First-principles data

- a-InGaZnO4 cooled at a rate of 270 × 10¹² K/s, Zn atom (bonded to 4 O; 3.32 Å from the defect) at an O vacancy holding two H (charge +2; as one H on metal and a hydroxyl; the missing O was bonded to 1 In, 1 Ga and 2 Zn; nearest metals Ga at 1.8 Å, Zn at 2.1 Å, In at 2.3 Å, Zn at 2.5 Å and Zn at 3.3 Å): HSE06 on r2SCAN geometries (remark: such values missed their lab check; a learned potential made the glass) C_Q (e²qQ/h) of ⁶⁷Zn 22.8 MHz